First-principles data

| Formula | Symmetry | Theory | Result |
|---|---|---|---|
| CsPrCdSe<sub>3</sub> | #63 | HISS | net magnetic moment 0.33 μB per atom |
| HfTiPt<sub>9</sub>In | #139 | optPBE-vdW | density of states within about 0.4 eV of the Fermi level 0.447 states/eV per atom |